DFT results

Calculations on cubic SiC (F-43m) (sheared along [11-2] on (111), cell otherwise free to relax) with r²SCAN yield a distance between the Si-C neighbours that the load stretches most (at 0% shear strain) of 1.886 Å, a distance between the Si-C neighbours that the load stretches most (at 1.4% shear strain) of 1.886 Å, a distance between the Si-C neighbours that the load stretches most (at 3.5% shear strain) of 1.887 Å, a distance between the Si-C neighbours that the load stretches most (at 7% shear strain) of 1.890 Å, a distance between the Si-C neighbours that the load stretches most (at 10.5% shear strain) of 1.894 Å and a distance between the Si-C neighbours that the load stretches most (at 14% shear strain) of 1.900 Å.